Calculated properties

HSE06 run on near-interfacial O_i defect in an a-Al2O3/a-InGa3Zn2O8 stack, 1.9 Å into the amorphous InGa3Zn2O8 from interface 1, bonded to 2 Ga + 1 Zn at charge +1, bonded to 1 Ga + 1 In + 1 Zn at charge -2 (remark: one site in one model; shallow levels aren't counted; includes a wider rearrangement of the stack; the defect moves or rebonds away from this site) finished: stable charge with the Fermi level at the VBM of amorphous InGa3Zn2O8 = 1 e, stable charge with the Fermi level at the CBM of amorphous InGa3Zn2O8 = -2 e